Relaxed structures from a DFT study of interstitial Mn in BiSbTe3 (P2/m)

They can include metastable forms and reference structures, such as a clean host or a free molecule. Learned potentials proposed many of the starting structures, and made any amorphous part.

A periodic cell (Bi20MnSb20Te60, charge +1, atomic moments summing to 3.9 μB), relaxed in r2SCAN+rVV10:
101
Lattice="10.0357 4.3389 -10.3972 -2.5098 13.0166 10.3928 12.5419 4.3389 10.384" pbc="T T T"
Te 7.597 4.329 -6.671
Te 11.215 6.482 -6.599
Te 13.866 6.498 -3.753
Te 9.962 4.324 -3.674
Te 6.327 6.485 -3.725
Te 9.95 8.657 -3.669
Bi 5.017 4.309 -2.029
Sb 8.768 6.489 -1.98
Sb 16.29 6.464 -1.977
Bi 12.548 8.674 -2.034
Sb 8.719 10.787 -1.934
Te 3.76 2.152 0.034
Te 7.527 4.333 0.044
Te 11.3 6.506 0.006
Te 7.529 8.669 0.019
Te 15.067 8.689 0.007
Te 11.285 10.847 -0.003
Te 7.518 12.997 0.027
Te 11.274 15.174 0.002
Te 7.522 17.342 0.018
Te 3.744 6.473 0.077
Sb 13.883 6.613 1.913
Bi 9.998 4.322 2.03
Bi 2.476 8.616 2.04
Bi 10.037 8.666 2.037
Bi 17.573 8.698 2.035
Sb 21.343 10.818 2.027
Sb 13.808 10.864 1.998
Bi 17.544 13.015 2.026
Sb 6.303 15.18 2.036
Sb 13.806 15.166 2.015
Bi 2.499 4.303 2.071
Sb 6.284 6.478 2.058
Sb 6.272 10.82 2.052
Bi 10.022 12.993 2.054
Bi 10.021 17.344 2.05
Te 5.086 4.324 3.734
Te 16.258 6.545 3.741
Te 5.071 8.667 3.721
Te 12.636 8.694 3.677
Te 5.079 13.021 3.708
Te 12.609 13.012 3.708
Te 20.132 12.968 3.675
Te 16.212 15.167 3.74
Te 12.608 17.344 3.708
Te 1.172 6.487 3.792
Te 8.733 6.511 3.777
Te 8.72 10.836 3.781
Te 16.24 10.854 3.755
Te 8.724 15.172 3.784
Te 3.823 6.504 6.625
Te 11.372 6.54 6.633
Te 3.844 10.851 6.647
Te 11.353 15.176 6.639
Te 7.493 4.386 6.67
Te -0.109 8.705 6.728
Te 7.477 8.708 6.696
Te 14.979 8.67 6.728
Te 11.368 10.861 6.655
Te 7.459 13.024 6.723
Te 14.98 12.996 6.728
Te 18.833 15.092 6.692
Te 3.831 15.175 6.662
Te 14.986 17.32 6.717
Bi 10.041 4.413 8.339
Sb 6.295 6.524 8.317
Sb 13.781 6.507 8.405
Bi 2.555 8.689 8.371
Bi 10.056 8.709 8.379
Sb 6.268 10.859 8.418
Bi 2.519 13.002 8.371
Bi 10.043 13.023 8.374
Bi 17.547 12.969 8.419
Sb 6.273 15.183 8.441
Sb 13.783 15.165 8.391
Bi 17.562 17.282 8.393
Bi 10.044 17.359 8.354
Sb 13.765 10.867 8.452
Sb -1.273 10.836 8.555
Te 12.581 17.423 10.344
Te 8.791 6.505 10.366
Te 5.011 8.679 10.383
Te 12.549 8.653 10.407
Te 8.78 10.846 10.402
Te 5 13.014 10.406
Te 12.53 13.005 10.426
Te 8.787 15.184 10.426
Te 16.293 15.173 10.412
Te 16.324 19.53 10.393
Sb 11.32 10.792 12.383
Bi 7.478 13.023 12.42
Sb 3.764 15.168 12.412
Sb 11.334 15.29 12.438
Bi 15.077 17.443 12.375
Te 10.121 17.416 14.096
Te 9.902 12.655 14.249
Te 6.204 15.183 14.172
Te 13.785 15.232 14.18
Mn 11.109 14.894 15.216
Te 8.864 15.149 17.043
Te 12.454 17.311 17.12

A periodic cell (Bi20MnSb20Te60, charge +2, atomic moments summing to 4.6 μB), relaxed in r2SCAN+rVV10:
101
Lattice="10.0357 4.3389 -10.3972 -2.5098 13.0166 10.3928 12.5419 4.3389 10.384" pbc="T T T"
Te 10.026 4.356 -10.354
Te 7.586 4.346 -6.675
Te 11.221 6.521 -6.605
Te 6.332 6.486 -3.764
Te 13.871 6.534 -3.78
Te 9.962 4.338 -3.723
Te 9.953 8.678 -3.677
Bi 5.015 4.315 -2.052
Sb 16.319 6.542 -2.053
Sb 8.764 6.496 -2.005
Bi 12.541 8.689 -2.027
Sb 8.714 10.788 -1.942
Te 3.752 2.154 0.004
Te 7.516 4.328 -0.005
Te 3.759 6.488 -0.001
Te 11.292 6.499 -0.019
Te 7.523 8.673 -0.017
Te 15.055 8.682 0.004
Te 11.285 10.855 0.005
Te 7.516 13.003 0.036
Te 11.292 15.185 0.035
Sb 13.863 6.568 1.928
Bi 2.504 4.31 2.032
Bi 9.976 4.32 1.991
Sb 6.28 6.469 2.001
Bi 2.492 8.598 1.994
Bi 10.037 8.664 2.014
Bi 17.555 8.699 2.028
Sb 6.258 10.812 2.039
Sb 13.812 10.858 1.991
Sb 21.328 10.853 2.043
Bi 17.561 13.038 2.037
Sb 6.278 15.184 2.044
Sb 13.822 15.187 2.046
Bi 10.02 12.994 2.078
Bi 10.023 17.358 2.075
Te 5.084 4.339 3.698
Te 8.717 6.495 3.742
Te 16.244 6.526 3.732
Te 5.065 8.657 3.687
Te 12.623 8.676 3.665
Te 5.063 13.013 3.695
Te 12.615 13.016 3.71
Te 20.147 13.044 3.684
Te 12.617 17.366 3.713
Te 1.189 6.497 3.756
Te 8.704 10.818 3.767
Te 16.245 10.867 3.75
Te 8.713 15.185 3.79
Te 16.252 15.212 3.753
Te 3.824 6.52 6.642
Te 11.353 6.519 6.628
Te 3.844 10.839 6.638
Te 11.355 10.833 6.591
Te 3.815 15.158 6.626
Te 11.354 15.185 6.588
Te 18.876 15.166 6.638
Te 7.475 4.358 6.697
Te 14.97 8.648 6.686
Te 7.457 8.676 6.686
Te 7.449 13.004 6.666
Te 14.992 13.006 6.662
Te 15.004 17.358 6.683
Te -0.088 8.72 6.768
Sb 13.79 10.838 8.327
Bi 10.043 13.012 8.303
Bi 17.565 12.994 8.342
Sb 6.245 15.183 8.333
Sb 13.789 15.186 8.335
Bi 10.047 17.375 8.302
Bi 10.05 4.416 8.387
Sb 6.261 6.547 8.383
Sb 13.735 6.527 8.427
Bi 2.564 8.695 8.391
Bi 10.036 8.705 8.351
Sb 6.274 10.852 8.393
Bi 2.549 12.978 8.387
Bi 17.559 17.29 8.401
Sb -1.273 10.826 8.655
Te 12.55 12.998 10.34
Te 8.774 15.184 10.345
Te 12.552 17.368 10.342
Te 8.783 6.527 10.383
Te 5.024 8.686 10.389
Te 12.541 8.676 10.384
Te 8.789 10.861 10.38
Te 5.016 13.015 10.389
Te 16.292 15.173 10.372
Te 16.317 19.536 10.389
Sb 11.305 15.207 12.119
Sb 11.348 10.827 12.341
Bi 7.483 13.053 12.39
Sb 3.757 15.179 12.384
Bi 15.051 17.42 12.36
Te 10.112 13.049 14.013
Te 10.119 17.316 14.007
Te 6.187 15.193 14.139
Te 13.715 15.19 14.065
Mn 11.287 15.189 15.574
Te 8.861 15.181 17.092
Te 12.461 17.322 17.147

A periodic cell (Bi10MnSb10Te30, charge +2, atomic moments summing to 4.4 μB), relaxed in r2SCAN+rVV10 with forces of up to 0.20 eV/Å left:
51
Lattice="-7.5259 8.6777 0.0044 5.0161 4.3389 10.3884 2.5098 8.6777 -10.3928" pbc="T T T"
Bi -2.551 13.012 -8.357
Sb 1.296 10.904 -8.299
Te 0.134 8.677 -6.651
Te 0.097 13.011 -6.668
Te 3.78 10.86 -6.6
Te -3.773 15.184 -6.583
Te -1.146 6.465 -3.78
Te 2.434 8.659 -3.663
Te -1.148 10.82 -3.743
Te -5.019 13.005 -3.662
Te 2.403 12.998 -3.652
Te -1.157 15.189 -3.737
Bi -2.452 8.598 -2.108
Sb 1.307 6.454 -1.985
Bi -2.405 13.011 -2.034
Bi 5.064 13.005 -2.007
Bi -2.482 17.351 -2.041
Sb 1.23 15.199 -1.881
Sb 1.185 10.655 -1.834
Sb -6.052 10.888 -1.828
Te 0.043 4.324 0.021
Te -3.765 6.514 0
Te 0.042 8.65 -0.012
Te -7.476 8.689 -0.001
Te -3.674 10.785 -0.009
Te 3.816 10.879 -0.008
Te 0.037 12.991 0.049
Te -3.71 15.181 0.01
Te 3.804 15.19 0.025
Te 0.021 17.367 0.023
Bi 2.628 4.235 1.931
Bi 2.647 8.796 1.939
Sb -1.38 6.484 1.973
Sb -1.197 15.185 2.016
Bi -4.993 8.689 2.102
Sb -1.121 10.861 2.089
Sb 6.334 10.877 2.066
Bi 2.551 13.057 2.062
Te 1.257 6.513 3.415
Te -2.391 8.636 3.734
Te 5.155 8.676 3.697
Te -2.364 12.983 3.707
Te 1.288 10.844 3.797
Te 1.248 15.19 3.796
Mn 1.296 6.478 6.052
Te 3.917 6.519 6.655
Te -0.081 8.687 6.742
Te -3.677 10.864 6.661
Te -0.07 13.046 6.738
Bi 2.578 8.711 8.426
Sb -1.343 11.023 8.552

A periodic cell (Bi10MnSb10Te30, charge +2, atomic moments summing to 4.5 μB), relaxed in r2SCAN+rVV10 with forces of up to 0.10 eV/Å left:
51
Lattice="-7.5259 8.6777 0.0044 5.0161 4.3389 10.3884 2.5098 8.6777 -10.3928" pbc="T T T"
Te 2.525 8.698 -10.331
Sb 1.235 10.822 -8.458
Bi -2.718 13.01 -8.456
Te 0.056 8.713 -6.655
Te -0.035 13.032 -6.733
Te 3.772 10.78 -6.63
Te -3.804 15.213 -6.625
Te -1.219 6.501 -3.775
Te 2.358 8.681 -3.687
Te -1.217 10.848 -3.743
Te -5.109 13.033 -3.681
Te -1.208 15.227 -3.722
Te 2.404 13.042 -3.309
Bi -2.512 8.65 -2.068
Bi -2.59 17.368 -2.073
Sb 1.215 6.467 -1.993
Sb -6.239 10.868 -1.952
Bi -2.487 13.023 -2.03
Bi 5.169 13.059 -1.992
Sb 1.125 10.72 -1.866
Sb 1.137 15.341 -1.838
Te -0.017 4.334 0.011
Te -3.755 6.499 0.028
Te 3.751 6.521 0.008
Te -0.033 8.656 0.029
Te -3.758 10.858 0.007
Te 3.748 10.894 0.025
Te -0.016 13.037 0.025
Te 3.765 15.207 0.028
Te -0.089 17.428 0.02
Bi -4.911 8.572 1.912
Bi 2.595 8.836 1.909
Bi 2.553 4.339 1.963
Sb -1.26 6.542 1.987
Sb -1.208 10.876 2.039
Sb -1.285 15.198 2.035
Sb 6.265 10.941 2.106
Bi 2.462 13.072 2.062
Te -2.411 8.672 3.698
Te 5.085 8.693 3.71
Te -2.429 13.014 3.706
Te 1.261 6.593 3.759
Te 1.223 10.864 3.772
Te 1.168 15.219 3.785
Mn 0.02 4.342 4.463
Te 3.832 6.512 6.613
Te -3.722 10.864 6.633
Te -0.118 8.718 6.732
Te -0.101 13.05 6.69
Bi 2.543 8.632 8.319
Sb -1.276 10.868 8.355

A periodic cell (Bi10MnSb10Te30, charge +2, net moment 5 μB), relaxed in HSE06:
51
Lattice="-7.5259 8.6777 0.0044 5.0161 4.3389 10.3884 2.5098 8.6777 -10.3928" pbc="T T T"
Sb 1.242 10.869 -8.368
Bi -2.487 13.08 -8.337
Te 0.087 8.675 -6.725
Te 3.697 10.85 -6.655
Te 0.128 13.024 -6.716
Te -3.804 15.214 -6.654
Te -1.15 6.501 -3.764
Te -1.175 10.815 -3.762
Te -1.207 15.153 -3.756
Te 2.46 8.676 -3.693
Te -5.105 13.006 -3.697
Te 2.422 13.028 -3.676
Bi -2.491 12.949 -2.078
Sb 1.306 6.482 -2.049
Bi -2.396 8.632 -2.031
Sb 1.292 10.815 -2.032
Sb -6.351 10.864 -2.01
Bi 4.994 13.069 -1.996
Sb 1.175 15.108 -2.005
Bi -2.491 17.275 -1.997
Te 0.03 13.038 -0.057
Te -0.004 0.026 0.012
Te 0.019 4.336 -0.014
Te -3.737 6.523 0.011
Te 0.041 8.648 -0.038
Te -3.751 10.829 -0.033
Te 3.781 10.845 -0.015
Te -3.734 15.163 -0.011
Te 3.771 15.204 -0.015
Te 0.008 17.329 0.033
Sb -1.23 10.826 1.743
Bi 2.49 4.279 1.996
Sb -1.138 6.488 1.992
Bi 2.569 8.622 1.964
Bi -5.093 8.72 2.007
Sb 6.271 10.874 2.003
Bi 2.53 13.093 1.97
Sb -1.137 15.26 1.98
Te -2.398 8.71 3.571
Te 5.141 8.663 3.646
Te 1.21 10.848 3.632
Te -2.389 12.946 3.573
Te 1.252 6.481 3.703
Te 1.246 15.215 3.73
Mn -1.235 10.842 5.182
Te 3.802 6.532 6.659
Te -3.681 10.841 6.735
Te -0.082 8.744 6.795
Te -0.075 12.98 6.796
Bi 2.566 8.734 8.367
Sb -1.241 10.865 8.622

A periodic cell (Bi10MnSb10Te30, charge +1, net moment 4 μB), relaxed in HSE06 with forces of up to 0.13 eV/Å left:
51
Lattice="-7.5259 8.6777 0.0044 5.0161 4.3389 10.3884 2.5098 8.6777 -10.3928" pbc="T T T"
Sb 1.284 10.859 -8.387
Bi -2.489 13.083 -8.348
Te 0.104 8.685 -6.754
Te 3.717 10.853 -6.66
Te 0.115 12.966 -6.728
Te -3.846 15.177 -6.662
Te -1.127 6.55 -3.76
Te -1.195 10.831 -3.75
Te 2.456 8.682 -3.676
Te -5.112 13.028 -3.656
Te 2.418 12.984 -3.66
Te -1.252 15.072 -3.708
Bi -2.532 12.928 -2.051
Sb 1.282 6.526 -1.968
Bi -2.445 8.654 -2.037
Sb 1.276 10.781 -2.007
Sb -6.306 10.882 -1.954
Bi 5.04 13.061 -2.012
Sb 1.17 15.021 -1.98
Bi -2.465 17.288 -2.019
Te 0.049 13.071 -0.062
Te 3.797 15.22 -0.064
Te 0.039 4.324 -0.041
Te -3.75 6.524 -0.011
Te -7.515 8.687 0.002
Te -0.003 8.662 0
Te 3.771 10.839 -0.036
Te -3.738 15.19 0
Te 0.02 17.347 0.01
Te -3.732 10.808 0.064
Bi 2.527 8.651 1.946
Sb -1.188 11.016 1.902
Bi 2.576 13.135 1.91
Bi 2.471 4.309 1.983
Bi -5.039 8.692 2.021
Sb 6.303 10.88 1.973
Sb -1.129 15.334 1.967
Sb -1.198 6.536 2.062
Te 5.127 8.683 3.63
Te -2.377 13.044 3.621
Te 1.22 6.509 3.72
Te 1.294 10.924 3.651
Te 1.256 15.216 3.708
Te -2.583 8.337 3.825
Mn -1.269 10.623 4.907
Te 3.843 6.531 6.669
Te -0.069 8.812 6.734
Te -3.66 10.824 6.66
Te -0.081 12.992 6.752
Bi 2.576 8.762 8.297
Sb -1.208 10.875 8.518

A periodic cell (Bi10MnSb10Te30, charge +4, net moment 1 μB), relaxed in HSE06:
51
Lattice="-7.5259 8.6777 0.0044 5.0161 4.3389 10.3884 2.5098 8.6777 -10.3928" pbc="T T T"
Sb 1.225 10.789 -8.452
Bi -2.44 13.026 -8.314
Te 0.111 8.682 -6.74
Te 3.717 10.8 -6.716
Te 0.16 12.949 -6.731
Te -3.806 15.22 -6.683
Mn -2.493 17.359 -5.2
Te -1.146 6.506 -3.77
Te -1.155 10.891 -3.74
Te -5.138 12.981 -3.69
Te 2.357 13.08 -3.677
Te -1.203 15.229 -3.691
Te 2.504 8.69 -3.649
Bi -2.422 8.663 -2.063
Sb -6.283 10.731 -2.117
Bi 4.951 13.015 -2.075
Sb 1.273 6.433 -1.979
Sb 1.195 10.924 -1.967
Bi -2.557 13.001 -2.04
Sb 1.288 15.241 -1.963
Bi -2.51 17.355 -1.804
Te -3.766 6.495 -0.093
Te 0.018 4.404 -0.005
Te 3.754 6.487 0.025
Te 0.005 8.675 -0.007
Te -3.748 10.866 -0.037
Te -0.01 12.948 -0.005
Te 7.464 12.994 -0.038
Te 3.764 15.186 -0.007
Te 0.069 17.377 0.023
Te 3.771 10.858 0.084
Bi -5.009 8.679 1.801
Sb -1.192 6.423 1.946
Sb 6.221 10.927 1.922
Bi 2.562 4.35 2.034
Sb -1.266 10.924 1.963
Bi 2.428 8.689 2.057
Bi 2.432 13.04 2.084
Sb -1.238 15.298 2.101
Te -2.494 8.666 3.635
Te 1.158 6.46 3.725
Te 5.101 8.717 3.671
Te -2.381 13.049 3.68
Te 1.154 10.849 3.756
Te 1.217 15.227 3.78
Te 3.802 6.464 6.594
Te -0.105 8.67 6.721
Te -3.714 10.817 6.681
Te -0.079 12.975 6.699
Bi 2.59 8.656 8.296
Sb -1.2 10.764 8.445

A periodic cell (Bi10MnSb10Te30, charge +4, net moment 5 μB), relaxed in HSE06:
51
Lattice="-7.5259 8.6777 0.0044 5.0161 4.3389 10.3884 2.5098 8.6777 -10.3928" pbc="T T T"
Sb 1.234 10.89 -8.324
Bi -2.51 13.071 -8.306
Te 0.083 8.678 -6.696
Te 0.12 13.029 -6.686
Te 3.692 10.83 -6.624
Te -3.816 15.202 -6.627
Te -1.145 6.521 -3.794
Te -1.163 10.827 -3.787
Te -1.197 15.175 -3.778
Te 2.466 8.673 -3.722
Te -5.099 13 -3.727
Te 2.427 13.028 -3.71
Sb 1.314 6.461 -2.095
Sb 1.303 10.804 -2.066
Bi -2.468 12.958 -2.11
Bi -2.394 8.636 -2.039
Sb -6.342 10.854 -2.023
Bi 4.994 13.071 -2.021
Sb 1.194 15.114 -2.022
Bi -2.478 17.281 -2.009
Te 0.021 13.04 -0.054
Te 0.019 4.336 -0.014
Te -3.741 6.519 0.009
Te 0.04 8.668 -0.022
Te -3.746 10.833 -0.031
Te 3.782 10.845 -0.016
Te -3.731 15.169 -0.009
Te 3.77 15.199 -0.018
Te 0.016 17.328 0.028
Sb -1.24 10.828 1.755
Bi 2.486 4.281 2.024
Sb -1.146 6.498 2.005
Bi 2.569 8.619 1.989
Bi -5.095 8.715 2.015
Sb 6.261 10.884 2.037
Bi 2.518 13.087 1.982
Sb -1.155 15.254 1.996
Te -2.415 8.689 3.592
Te -2.402 12.976 3.6
Te 1.24 6.475 3.737
Te 5.137 8.662 3.681
Te 1.212 10.838 3.663
Te 1.235 15.193 3.753
Mn -1.235 10.844 5.182
Te 3.814 6.538 6.628
Te -3.683 10.852 6.705
Te -0.069 8.715 6.769
Te -0.057 13.001 6.775
Bi 2.568 8.732 8.338
Sb -1.231 10.862 8.611
Te 5.012 4.345 10.384

A periodic cell (Bi10MnSb10Te30, charge +2, net moment 5 μB), relaxed in DD-RSH-CAM:
51
Lattice="-7.5259 8.6777 0.0044 5.0161 4.3389 10.3884 2.5098 8.6777 -10.3928" pbc="T T T"
Sb 1.243 10.868 -8.361
Bi -2.487 13.079 -8.322
Te 0.091 8.673 -6.702
Te 0.131 13.025 -6.69
Te 3.699 10.846 -6.624
Te -3.802 15.216 -6.622
Te -1.152 6.505 -3.796
Te -1.177 10.814 -3.794
Te -1.208 15.159 -3.785
Te 2.456 8.679 -3.716
Te -5.109 13.005 -3.723
Te 2.415 13.034 -3.7
Sb 1.305 6.483 -2.056
Bi -2.492 12.95 -2.093
Bi -2.395 8.635 -2.036
Sb 1.289 10.819 -2.038
Sb -6.35 10.871 -2.008
Bi 4.987 13.074 -2.002
Sb 1.173 15.109 -2.001
Bi -2.498 17.272 -2.003
Te 0.026 13.03 -0.052
Te -0.012 0.028 0.009
Te 0.02 4.337 -0.013
Te -3.735 6.525 0.014
Te 0.049 8.646 -0.034
Te -3.753 10.828 -0.034
Te 3.781 10.845 -0.015
Te -3.732 15.149 -0.012
Te 3.77 15.218 -0.014
Te 0.012 17.338 0.028
Sb -1.229 10.824 1.744
Bi 2.484 4.28 2.004
Sb -1.138 6.481 1.989
Bi 2.576 8.616 1.971
Bi -5.094 8.717 2.013
Sb 6.274 10.87 2.008
Bi 2.537 13.096 1.976
Sb -1.134 15.259 1.976
Te -2.411 8.679 3.579
Te 1.248 10.846 3.645
Te -2.398 12.979 3.576
Te 1.253 6.485 3.734
Te 5.148 8.657 3.669
Te 1.247 15.209 3.759
Mn -1.235 10.843 5.182
Te 3.802 6.527 6.627
Te -3.719 10.845 6.721
Te -0.074 8.711 6.792
Te -0.062 13.011 6.787
Bi 2.572 8.733 8.36
Sb -1.241 10.868 8.622

A periodic cell (Bi10MnSb10Te30, charge +1, net moment 4 μB), relaxed in DD-RSH-CAM:
51
Lattice="-7.5259 8.6777 0.0044 5.0161 4.3389 10.3884 2.5098 8.6777 -10.3928" pbc="T T T"
Sb 1.28 10.867 -8.384
Bi -2.485 13.072 -8.333
Te 0.108 8.678 -6.731
Te 0.12 12.966 -6.707
Te 3.72 10.852 -6.632
Te -3.844 15.173 -6.636
Te -1.127 6.543 -3.794
Te -1.187 10.838 -3.78
Te 2.457 8.687 -3.703
Te -5.113 13.037 -3.687
Te 2.413 13.013 -3.675
Te -1.235 15.094 -3.744
Bi -2.447 8.649 -2.062
Bi -2.526 12.943 -2.056
Sb 1.292 6.511 -2.003
Sb 1.274 10.792 -2.017
Sb -6.325 10.875 -1.985
Bi 5.021 13.07 -2
Sb 1.186 15.069 -2.008
Bi -2.485 17.277 -2.014
Te 3.788 15.228 -0.056
Te 0.032 4.329 -0.039
Te -3.744 6.522 -0.008
Te -7.511 8.687 -0.005
Te 0.003 8.662 -0.003
Te -3.749 10.81 0.043
Te 3.768 10.842 -0.031
Te 0.027 13.037 -0.035
Te -3.732 15.174 -0.007
Te 0.033 17.355 0.006
Sb -1.201 10.953 1.777
Bi 2.574 13.117 1.942
Bi 2.475 4.312 2
Bi -5.033 8.689 2.046
Bi 2.533 8.651 1.971
Sb 6.299 10.872 1.975
Sb -1.138 15.303 1.971
Sb -1.185 6.53 2.051
Te -2.387 13.016 3.595
Te 1.232 6.509 3.746
Te 5.131 8.67 3.65
Te 1.295 10.902 3.666
Te 1.251 15.209 3.738
Te -2.543 8.413 3.789
Mn -1.266 10.72 5.016
Te 3.83 6.527 6.637
Te -3.701 10.824 6.676
Te -0.067 13.019 6.74
Te -0.054 8.771 6.764
Bi 2.586 8.751 8.317
Sb -1.217 10.863 8.561

A periodic cell (Bi10MnSb10Te30, charge +4, net moment 1 μB), relaxed in DD-RSH-CAM:
51
Lattice="-7.5259 8.6777 0.0044 5.0161 4.3389 10.3884 2.5098 8.6777 -10.3928" pbc="T T T"
Sb 1.235 10.807 -8.447
Bi -2.45 13.016 -8.315
Te 0.098 8.668 -6.708
Te 3.708 10.822 -6.718
Te 0.153 12.97 -6.714
Te -3.834 15.19 -6.666
Mn -2.495 17.358 -5.201
Te -1.168 6.51 -3.794
Te -1.183 10.893 -3.772
Te -5.127 13.005 -3.708
Te 2.366 13.06 -3.694
Te -1.193 15.208 -3.688
Te 2.461 8.683 -3.641
Bi -2.449 8.663 -2.089
Sb -6.294 10.756 -2.123
Bi 4.961 13.021 -2.079
Sb 1.248 6.429 -1.989
Sb 1.182 10.906 -1.985
Bi -2.547 13.003 -2.043
Sb 1.278 15.223 -1.968
Bi -2.502 17.367 -1.79
Te -3.731 6.487 -0.06
Te 0.006 4.342 0.006
Te 3.753 6.498 0.013
Te 0.004 8.676 -0.007
Te -3.746 10.856 -0.026
Te 3.737 10.865 0.049
Te 0.001 13.011 -0.021
Te 7.471 12.991 -0.039
Te 3.764 15.187 -0.008
Te 0.062 17.379 0.023
Bi -5.017 8.665 1.786
Sb 6.228 10.922 1.939
Bi 2.553 4.349 2.033
Sb -1.178 6.443 1.964
Sb -1.241 10.927 1.972
Bi 2.455 8.688 2.081
Bi 2.451 13.046 2.105
Sb -1.227 15.273 2.107
Te -2.45 8.671 3.629
Te 5.098 8.69 3.702
Te -2.39 13.026 3.7
Te 1.185 6.458 3.76
Te 1.173 10.843 3.782
Te 1.222 15.224 3.809
Te 3.796 6.468 6.571
Te -0.091 8.686 6.693
Te -3.689 10.848 6.664
Te -0.075 13 6.672
Bi 2.571 8.649 8.273
Sb -1.207 10.769 8.43

A periodic cell (Bi10MnSb10Te30, charge +4, net moment 5 μB), relaxed in DD-RSH-CAM:
51
Lattice="-7.5259 8.6777 0.0044 5.0161 4.3389 10.3884 2.5098 8.6777 -10.3928" pbc="T T T"
Sb 1.241 10.896 -8.312
Bi -2.513 13.065 -8.287
Te 0.081 8.678 -6.676
Te 0.12 13.028 -6.659
Te 3.699 10.826 -6.59
Te -3.814 15.206 -6.596
Te -1.15 6.525 -3.829
Te -1.165 10.823 -3.819
Te -5.098 13.001 -3.756
Te -1.199 15.182 -3.81
Te 2.467 8.674 -3.743
Te 2.421 13.033 -3.728
Sb 1.307 6.455 -2.106
Bi -2.403 8.639 -2.051
Sb 1.295 10.808 -2.074
Bi -2.466 12.964 -2.128
Sb -6.343 10.855 -2.029
Bi 4.998 13.069 -2.035
Sb 1.2 15.132 -2.026
Bi -2.477 17.286 -2.021
Te 0.019 4.337 -0.013
Te -3.745 6.515 0.005
Te 0.042 8.667 -0.009
Te -3.743 10.836 -0.026
Te 3.782 10.845 -0.015
Te 0.009 13.022 -0.042
Te -3.73 15.152 -0.008
Te 3.768 15.216 -0.018
Te 0.028 17.346 0.016
Sb -1.228 10.827 1.748
Bi 2.48 4.291 2.036
Sb -1.146 6.498 2.01
Bi 2.565 8.621 2.003
Bi -5.086 8.713 2.028
Sb 6.269 10.882 2.045
Bi 2.516 13.082 1.995
Sb -1.162 15.236 2.001
Te -2.431 8.66 3.626
Te -2.413 13.011 3.615
Te 5.143 8.658 3.697
Te 1.255 10.836 3.704
Te 1.242 6.479 3.767
Te 1.237 15.186 3.783
Mn -1.235 10.845 5.182
Te 3.813 6.534 6.596
Te -3.726 10.854 6.662
Te -0.042 13.03 6.742
Te -0.059 8.679 6.753
Bi 2.575 8.722 8.327
Sb -1.243 10.863 8.618
Te 5.012 4.345 10.371
